Simulation summary

formula & space group & system & functional & remark & result \\
\hline
alpha-Al2O3 & R-3c & Ca on Al's site, charge -1 & PBEsol (partly with r²SCAN force constants) + T-matrix & not checked against measurements; the defect's scattering is probably a little low; a charged defect's resonance can depend on the cell's size & lowest resonant phonon-scattering frequency, sharp or broad, from the scattering phase shifts 5.1 THz \\
gas-phase conversion of Hf(CH₃O)₂(OH)₂ to Hf(CH₃O)(OH)₃ via protonolysis by H₂O with release of CH₃OH & - & - & transition-state theory with Eckart tunneling on r²SCAN-D4//ωB97X-D3(BJ) & the same calculation in ωB97M-V missed its lab check on rates; overstated, as the saddle lies below the reactants & log10(k∞/cm³ molecule⁻¹ s⁻¹) at 100 °C -11.6; log10(k∞/cm³ molecule⁻¹ s⁻¹) at 200 °C -12.1; log10(k∞/cm³ molecule⁻¹ s⁻¹) at 300 °C -12.4; log10(k∞/cm³ molecule⁻¹ s⁻¹) at 400 °C -12.6 \\
Nb₄N₃ (niobium nitride) & I4/mmm, No. 139 & Ca diffusing by the vacancy mechanism, replacing niobium, with a niobium-site vacancy as its partner & PBEsol on r²SCAN geometries & not checked against measurements; activation energies built on it missed their lab check & Em in the (001) plane 3.45 eV; Em (3D), upper bound 4.78 eV; highest saddle-point energy for solute jumps, relative to the most stable solute–vacancy pair 3.35 eV \\
amorphous indium-gallium oxide (3:1 In:Ga) & - & In atom (with a share of the trapped electrons; neighbours O at 2.10, 2.15 and 2.21 Å; nearest metal In at 3.07 Å; 2.59 Å from the defect) at interstitial H (charge -1; as a hydroxyl; nearest metals In at 2.6 Å, In at 2.6 Å, In at 2.9 Å, In at 3.2 Å and In at 3.5 Å) & HSE06 on r²SCAN geometries & such values missed their lab check, which had only other elements; a learned potential made the glass; metals trap two of the electrons, and in HSE06 such forms are almost never as stable as charge +1; the sign means little, as η is near 1 & C_Q (e²qQ/h) of ¹¹⁵In -253 MHz; EFG asymmetry parameter η 0.92 \\
gaseous Sn(OAc) & - & name: (acetato)tin & G0W0@ωB97X-D3(BJ)//ωB97X-D3(BJ) & not checked against measurements & EB of occupied level 7 (numbered from the HOMO, degenerate levels grouped) 14.4 eV; EB of occupied level 8 (numbered from the HOMO, degenerate levels grouped) 14.7 eV; EB of occupied level 9 (numbered from the HOMO, degenerate levels grouped) 16.2 eV; EB of occupied level 10 (numbered from the HOMO, degenerate levels grouped) 16.6 eV; EB of occupied level 11 (numbered from the HOMO, degenerate levels grouped) 18.8 eV; EB of occupied level 12 (numbered from the HOMO, degenerate levels grouped) 24.4 eV \\
bare monoclinic HfO2(-111) & - & band of the Si-N stretch of N bonded to two C, Hf and Si (mixed with the symmetric Si-C stretch of CH3 bonded to Si; symmetric N-C stretch of CH3 bonded to N; one mode per cell) at the reacting site after the step SiMe2(NMe2)2 → SiMe2(NMe2)* + NMe2*, 1.3 nm² cell & rev-vdW-DF2 & the product may have lower forms & avg. bond length (stretching bonds) 1.817 Å \\
Si at the Σ7 (321) symmetric tilt boundary with a [1̄11] tilt axis in bcc tungsten & - & 1.06 solute atoms/nm² & GGA-PBEsol & the same calculation in r2SCAN missed its lab check & E_seg at the most stable site (reference: most stable site in bulk W, negative = bound) -1.21 eV \\
RuCl₂(CO)₃ adsorption on the Ru/Si-terminated CsCl-type RuSi(110) surface bearing 5.1 Cl per nm² & - & A = 0.97 nm² & r²SCAN+rVV10//rev-vdW-DF2 & the same calculation in rev-vdW-DF2 missed its lab check on clean surfaces; the surface itself rearranges; an adsorbed state may be short-lived & adsorption energy E_ads (negative = bound) -2.04 eV; change in adsorption energy relative to the clean surface (positive = weaker binding) 1.33 eV \\
unsupported (001) nanosheet comprising 6 cationic layers of m-ZrO₂ (P21/c) & - & 2×1 surface cell, unpassivated surfaces, 1 La_Zr and 1 F_O co-doping per 54 Å² supercell, dopants in the first (outermost) cation layer & r²SCAN+rVV10 & this method missed its lab check & dopant segregation energy (mid-film reference, negative when segregation is favored) -1.803 eV per La \\
oxygen vacancy near the a-HfO₂/a-SiO₂ interface (model 2) & - & 5.3 Å into the amorphous SiO2 from interface 1, total charge 0, reaction: Si-Si + H2O → Si-OH + H-Si & HSE & one path at one site in one model; not checked against measurements & ΔEIS vs. neutral site + H₂O(g) -0.06 eV; TS energy referenced to the separated reactants, neutral site and gas-phase H₂O 0.93 eV; relative energy of the final state (zero: separated neutral site and H₂O gas molecule) -1.76 eV \\
amorphous 10:1:1 indium-gallium-zinc oxide & - & O atom (bonded to 3 In; 3.60 Å from the defect) at an O vacancy (charge +2; the missing O was bonded to 2 In and 1 Ga; nearest metals Ga at 2.1 Å, In at 2.4 Å, In at 2.4 Å, Zn at 2.9 Å and In at 3.5 Å) & r²SCAN & not checked against measurements; a learned potential made the glass; without the cell's charged background, about 0.2 eV higher per unit of positive charge; with the core hole its sign may differ & O 1s BE shift (initial state only) vs. mean O BE of the defect-free film -0.23 eV; O 1s BE shift (initial state only, same atom, defective minus pristine) -0.02 eV \\
amorphous SiO₂ with one OH group per six Si atoms (Si₃₆O₇₅H₆ model) & - & reaction Si-O + H2S → Si-SH + H-O of one molecule with one Si-O bond, single reaction site picked for a low TS: breaking bond 1.63 Å, first shell of attacked Si 4 O, first shell of leaving O 2 Si, angle at leaving atom 136° & r²SCAN+rVV10 & not checked against measurements; the glass is a bond-switching model & relative energy ΔE of the reactant complex (free gas + empty glass = 0) -0.42 eV \\